bare monoclinic-phase HfO2 (-111) substrate, surface Hf atom (bonded to 6 O, and to Cl of the adsorbate; 1.3 Å below the adsorbate-free surface's top heavy atom; one of 3 alike) beside the adsorbed product of the step SiCl4 → SiCl3* + Cl*, coverage 0.76 per nm² by HSE06 ΔSCF on r2SCAN+rVV10 geometries (remark: its lab check passed, but had no case like this; the product may have lower forms; less sure for a transition metal in a compound) => core-level Hf 4f7/2 binding-energy shift (relative to the substrate's own line) 0.09 eV